According to r2SCAN+rVV10, the Pt(111)/w-Al₀.₆₇Sc₀.₃₃N(0001)/Pt(111) capacitor in short circuit (8 cation planes thick, ordered alloy with zigzag chains of the rarer cation, fcc Pt strained to fit the film, abrupt single-domain model, with W in place of the metal of the electrode's first plane at its top interface, polarized toward the top interface, planes counted from the interface that the polarization points away from) (remark: not checked against measurements; an electrode reconstructed) has a polar cation–anion off-centring along the film normal in cation layer 1 of 0.43 Å, a polar cation–anion off-centring along the film normal in cation layer 2 of 0.50 Å, a polar cation–anion off-centring along the film normal in cation layer 3 of 0.50 Å, a polar cation–anion off-centring along the film normal in cation layer 4 of 0.49 Å, a polar cation–anion off-centring along the film normal in cation layer 5 of 0.50 Å and a polar cation–anion off-centring along the film normal in cation layer 6 of 0.49 Å.